{"formula": "ScCu7As", "sg": "P4/nmm", "xc": "DFT-r2SCAN", "V/N [Å3/atom]": 13.0}